DFT results

formula	symmetry	case	theory	remark	result	experimental value
monoclinic silicon monotelluride	#5	two-dimensional (2D) nanosheet, thickness of 2 layers	MS1	-	ionization energy 4.23 eV	-
monoclinic CuGe₂As₃	#9	-	DFT (PBEsol)	-	energy of formation -0.01 eV/atom	-
In₂Te	-	(110)-oriented film, thickness ≈ 12 Å	HSE06 hybrid DFT	-	computed band gap 0.00 eV	-
tetragonal Zn₄AuPt₃	#123	(110)-oriented surface, 4.0 Å thin film	WC	-	computed band gap 0.00 eV	-
tetragonal Cu₃Pt₂Mo₃	#115	neutral molybdenum antisite on the copper site (Mo_Cu) (next to 4 Cu, 4 Mo and 4 Pt), 32-atom supercell, referenced to the pure elements	PET-OMAD-S (machine-learned potential)	-	defect formation energy -0.37 eV	-
Mg₂BN₂Br	-	(010)-oriented film, thickness ≈ 10 Å	optB86b-vdW	-	electron affinity 3.11 eV	-
B3 beryllium sulphide	-	cobalt dopant on a beryllium site (Co_Be), 1 out of 27	DSH	doubtful: the step to a band edge, which was taken from another method's bands, may not hold here	computed widest gap near the Fermi level 4.925 eV; computed gap between filled and empty levels 4.925 eV	undoped BeS (F-43m): band gap 5.5 eV
tetragonal aluminium phosphide	#136	(001)-oriented surface, 3.9 Å thin film	DFT (PBEsol)	-	electron affinity 3.67 eV	-
rhombohedral B₅P₂AsSb₂	#160	-	MACE-MPA-0 (machine-learned potential)	-	bulk modulus 140 GPa	-
hexagonal ZnAuHf₄C₂	#187	neutral zinc antisite on the hafnium site (Zn_Hf) (site 1 of 2), 32-atom supercell, referenced to the pure elements	r2SCAN+SOC	doubtful: it includes the strain energy of another functional's geometry	defect formation energy 2.93 eV	-
monoclinic Ir₂Fe	#11	-	DFT (PBEsol)	-	density of states within about 0.4 eV of the Fermi level 1.080 states/eV per atom; largest spin moment on one atom 2.242 μB	-
Ni3Fe4Cu	Cmmm	-	r2SCAN meta-GGA	-	density of states within about 0.4 eV of the Fermi level 0.556 states/eV per atom; spin polarisation near the Fermi level -51.09 %; shear modulus (Hill average) 86.52 GPa; Young's modulus (Hill average) 225.6 GPa; highest zone-centre vibration of the computed cell 303.4 cm⁻¹; largest spin moment on one atom 2.950 μB	-
Mo3SnS7Te	P3m1	Cr substituting for Mo (site 1 of 3), 1 in 9	HSE06 hybrid DFT	-	density of states within about 0.4 eV of the Fermi level 0.071 states/eV per atom; net spin moment of the cell 0.049 μB; largest spin moment on one atom 2.463 μB	-
A15 Cr₃Ge	-	gallium dopant on a germanium site (Ga_Ge), with 25% gallium	HSEsol	-	density of states within about 0.4 eV of the Fermi level 0.516 states/eV per atom	-
monoclinic Ga₂AlLi₃O₆	#12	-	DFT (PBEsol)	-	mean distance from Al to its 6 nearest neighbours 1.931 Å; mean distance from Ga to its 6 nearest neighbours 1.998 Å	-
Nb2Pt3S6Se4	P3m1	Cr substituting for Nb (next to 6 S), 1 in 6	r2SCAN+rVV10	-	density of states within about 0.4 eV of the Fermi level 0.252 states/eV per atom; spin polarisation near the Fermi level -18.83 %; largest spin moment on one atom 2.734 μB	-
Ir4Bi4Te3S	R3	-	DFT (PBEsol)	-	volume 22.2 Å³/atom	-
triclinic TaHfSe₂Te₂	#2	neutral tellurium antisite on the selenium site (Te_Se) (next to 2 Hf and 1 Ta), 24-atom supercell, referenced to the pure elements	vdW-DF-cx	doubtful: it includes the strain energy of another functional's geometry	defect formation energy 0.83 eV	-
VSiGe	P3112	-	PET-OMat-S (machine-learned potential)	-	volume 13.8 Å³/atom	-
rhombohedral V₂ZnMg₃O₈	#166	-	r2SCAN meta-GGA	-	largest spin moment on one atom 1.031 μB; energy of mixing from Mg2VO4 and Zn2VO4 in the Fd-3m structure -3.860 meV/atom	-
tetragonal Nb₃Si₂	#127	cadmium dopant on a silicon site (Cd_Si), 1 out of 12	DFT (PBEsol)	-	substitution energy 2.61 eV	-
tetragonal TaMoVO₆	#113	-	MACE-MPA-0 (machine-learned potential)	doubtful: it relaxed to a cell whose proportions differ from the given one's by over 8%	shear modulus (Hill average) 77.53 GPa; Young's modulus (Hill average) 205.1 GPa; elastic constant C11 245.4 GPa; elastic constant C12 168.8 GPa; elastic constant C13 144.4 GPa; elastic constant C33 334.1 GPa	-
InAu₄Sc₂Mg	-	(112̄0)-oriented film, ~12 Å thick ({110} of the parent cubic lattice), outermost In replaced by Sn	optPBE-vdW	-	work function 4.16 eV	-
rhombohedral strontium iodide	#166	-	r2SCAN+D3(BJ)	-	mean electron mass 0.64 m_e	-
rhombohedral HfV₂MgO₆	#146	antimony dopant on a hafnium site (Sb_Hf), 1 out of 4	DFT (PBEsol)	doubtful: the cell isn't fully relaxed	substitution energy 7.00 eV	-
rhombohedral Cu₂Ir₃	#166	(101̄1)-oriented surface, 9.2 Å thin film	BEEF-vdW	-	work function 5.26 eV	-
triclinic Ni₅Pt₄Fe₄	#2	neutral nickel antisite on the iron site (Ni_Fe), 26-atom supercell, referenced to the pure elements	DFT (PBEsol)	doubtful: it relaxed to a cell whose proportions differ from the given one's by over 8%	defect formation energy 0.13 eV	-
orthorhombic IrWNb₆	#38	neutral tungsten antisite on the iridium site (W_Ir), 32 atoms/cell	r2SCAN meta-GGA	-	mean outward shift of the defect site's first shell of neighbours -0.001 Å; largest shift of a host atom 0.018 Å	-
cubic ZnCuHfMg	#216	(110)-oriented surface, 4.5 Å thin film	r2SCAN meta-GGA	-	work function 3.95 eV	-
monoclinic InNaK₂As₂	#15	-	HSE06 hybrid DFT	-	computed widest gap near the Fermi level 1.319 eV; computed gap between filled and empty levels 1.319 eV	-
tetragonal Cu₂AuPd₅	#139	platinum dopant on a copper site (Pt_Cu), 1 out of 8	DFT (PBEsol)	-	substitution energy 0.12 eV	-
Y4Sc3	I4/mmm	(101) surface, 3.4 Å film	PET-OMat-S (machine-learned potential)	-	surface energy 1.06 J/m2	-